* Pt2Ta in Cmcm, #63: PBEsol+SOC average DOS within approximately ±0.2 eV of the Fermi level 0.438 states/eV per atom
* Ni2TaB4 in Immm, #71: PBEsol+DMFT maximum dynamically screened moment of a d shell in the paramagnetic state 0.063 μ_B, largest instantaneous d-shell magnetic moment 1.058 μ_B, quasiparticle mass renormalization 1.179
* ScHfIrAg in F-43m: r2SCAN average DOS within approximately ±0.2 eV of the Fermi level 0.693 states/eV per atom, mean Fermi speed 3.959 10⁵ m/s, Drude plasma energy ħω_p averaged over directions 4.229 eV, orientationally averaged ρλ figure of merit 11.85 10⁻¹⁶ Ω m²
* Nb4SiC2P in P-6m2: r2SCAN a 3.280 angstrom, c lattice constant 11.85 angstrom, mass density 6.838 g/cm3, avg. NN distance r_NN 2.320 angstrom